MACE-MPA-0 (machine-learned potential) gives tetragonal Cr4Mo (#87) a min. optical phonon freq. at Γ (imag. as negative) of 169.7 cm-1.

rVV10 gives monoclinic CrTe2I (#12) a min. optical phonon freq. at Γ (imag. as negative) of 47.16 cm-1.